{"compound": "MgO (magnesium oxide)", "system": "complex of a Li-for-Mg substitution and a N-for-O substitution (LiMg–NO), most favourable atomic arrangement for each defect charge", "method": "DD-r2SCAN", "remark": "not checked against measurements", "relaxation volume ΔV_rel of the 0 charge state [Å^3]": 2.9}
{"compound": "cubic Y2O3", "space_group": "Ia-3", "system": "interstitial vanadium (V, which isn't a vacancy), in the lowest form on its migration path", "method": "hybrid DFT (HSE06)", "remark": "not checked against measurements", "ΔV_rel (q = +2, EF = EV) [Å^3]": 7.7, "relaxation volume of the defect with charge +2, electron chemical potential at the CBM [Å^3]": 17.0}
{"compound": "ordered Hf₀.₅Zr₀.₅O₂", "space_group": "No. 7", "system": "complex of a La-for-Zr substitution and a H interstitial (La_Zr–Hᵢ), chemically ordered alloy, most stable configuration at every charge state", "method": "DD-r2SCAN", "remark": "not checked against measurements", "ΔV_rel (q = -2, EF = EV) [Å^3]": 15.7, "relaxation volume of the defect with charge -2, electron chemical potential at the CBM [Å^3]": 11.4, "gradient of formation energy against tensile biaxial strain, (001) plane, charge -2, p-type limit (EF at VBM) [meV/%]": -197, "strain derivative of the defect formation energy under uniaxial tension along [100], charge state -2, Fermi level at the VBM [meV/%]": -23}
{"compound": "monoclinic HfO₂", "system": "complex of a Sc-for-Hf substitution and a Li interstitial (Sc_Hf–Liᵢ), most favourable atomic arrangement for each defect charge", "method": "DD-r2SCAN", "remark": "not checked against measurements", "ΔV_rel (q = +1, EF = EV) [Å^3]": 1.8, "relaxation volume of the defect with charge +1, electron chemical potential at the CBM [Å^3]": 3.1}
{"compound": "diamond cubic Si", "space_group": "Fd-3m", "system": "Pt on Si's site next to interstitial Na, in its lowest form at each charge", "method": "DD-r2SCAN", "remark": "the spin is unsure", "ΔV_rel (q = -1, EF = EV) [Å^3]": 12.3, "relaxation volume of the defect with charge -1, electron chemical potential at the CBM [Å^3]": 15.0, "minimum dE_f/dε over defect orientations for biaxial tensile strain in the (001) plane, q = -1, EF at the VBM [meV/%]": -260, "max. slope of formation energy vs. (001) biaxial tensile strain across orientational variants of the defect, q = -1, EF = VBM [meV/%]": -15, "strain sensitivity of the defect formation energy under [110] uniaxial tensile stress, signed minimum over orientations (q = -1, Fermi level at VBM) [meV/%]": -127, "max ∂E_form/∂ε for [110] uniaxial stress, tension positive, maximum taken over orientations, charge state q = -1, εF = VBM [meV/%]": -7}
{"compound": "zircon-type HfSiO₄", "system": "complex of a N-for-O substitution and an O monovacancy (NO–VO), most favourable atomic arrangement for each defect charge", "method": "DD-r2SCAN", "remark": "not checked against measurements", "ΔV_rel (q = +1, EF = EV) [Å^3]": 2.4, "relaxation volume of the defect with charge +1, electron chemical potential at the CBM [Å^3]": 6.3, "gradient of formation energy against tensile biaxial strain, (001) plane, charge +1, p-type limit (EF at VBM) [meV/%]": -58, "strain sensitivity of the defect formation energy under [100] uniaxial tensile stress, signed minimum over orientations (q = +1, Fermi level at VBM) [meV/%]": -91, "max ∂E_form/∂ε for [100] uniaxial stress, tension positive, maximum taken over orientations, charge state q = +1, εF = VBM [meV/%]": 36}
{"compound": "AlN (aluminum nitride)", "system": "complex of a Zn-for-Al substitution and a Zn-for-Al substitution (ZnAl–ZnAl), most favourable atomic arrangement for each defect charge", "method": "DD-r2SCAN", "remark": "not checked against measurements", "relaxation volume ΔV_rel of the 0 charge state [Å^3]": 8.5, "dE_f/dε for biaxial strain in the (001) plane, tension positive, q = 0 [meV/%]": -272, "minimum ∂E_form/∂ε over orientations, uniaxial tension along [100] with lateral relaxation, charge state 0 [meV/%]": -102, "maximum ∂E_form/∂ε over orientations, uniaxial tension along [100] with lateral relaxation, charge state 0 [meV/%]": -94}
{"compound": "TaSi2", "space_group": "P6222", "system": "interstitial S, another low site, S next to 4 Si and 3 Ta, host Si displaced off the lattice sites, 0.83 Å from the nearest ideal Si site", "method": "DFT (r2SCAN)", "remark": "rough, from a coarse k-mesh", "V_rel [Å^3]": 17.1}
{"compound": "NbSi2", "space_group": "P6222", "system": "interstitial B, most stable site, B next to 4 Si and 4 Nb", "method": "DFT (r2SCAN)", "remark": "rough, from a coarse k-mesh", "V_rel [Å^3]": 5.4}
{"compound": "GaP (gallium phosphide)", "system": "Ga antisite on the P site (GaP), most favourable atomic arrangement for each defect charge", "method": "DD-r2SCAN", "remark": "not checked against measurements", "ΔV_rel (q = -1, EF = EV) [Å^3]": 7.8, "relaxation volume of the defect with charge -1, electron chemical potential at the CBM [Å^3]": 10.7, "gradient of formation energy against tensile biaxial strain, (001) plane, charge -1, p-type limit (EF at VBM) [meV/%]": -51, "strain sensitivity of the defect formation energy under [110] uniaxial tensile stress, signed minimum over orientations (q = -1, Fermi level at VBM) [meV/%]": -47, "max ∂E_form/∂ε for [110] uniaxial stress, tension positive, maximum taken over orientations, charge state q = -1, εF = VBM [meV/%]": -3}
{"compound": "diamond-cubic Ge", "space_group": "Fd-3m", "system": "S on Ge's site next to interstitial O, in its lowest form at each charge", "method": "DD-r2SCAN", "relaxation volume ΔV_rel of the 0 charge state [Å^3]": 15.8, "min. slope of formation energy vs. (001) biaxial tensile strain across orientational variants of the defect, charge 0 [meV/%]": -103, "max. slope of formation energy vs. (001) biaxial tensile strain across orientational variants of the defect, charge 0 [meV/%]": -86, "minimum ∂E_form/∂ε over orientations, uniaxial tension along [110] with lateral relaxation, charge state 0 [meV/%]": -142, "maximum ∂E_form/∂ε over orientations, uniaxial tension along [110] with lateral relaxation, charge state 0 [meV/%]": 41}
{"compound": "low quartz (SiO₂)", "system": "complex of a S-for-O substitution and a Zr-for-Si substitution (SO–ZrSi), most favourable atomic arrangement for each defect charge", "method": "DD-r2SCAN", "remark": "not checked against measurements", "relaxation volume ΔV_rel of the 0 charge state [Å^3]": 42.5, "dE_f/dε for biaxial strain in the (001) plane, tension positive, q = 0 [meV/%]": -182, "minimum ∂E_form/∂ε over orientations, uniaxial tension along [100] with lateral relaxation, charge state 0 [meV/%]": -125, "maximum ∂E_form/∂ε over orientations, uniaxial tension along [100] with lateral relaxation, charge state 0 [meV/%]": 12}